Task: estimate the r2SCAN+rVV10 result for Ba2SeS in R-3m.
Answer: effective mass of holes in the a–b plane 0.98 m_e and c-axis hole mass m_h,c 0.94 m_e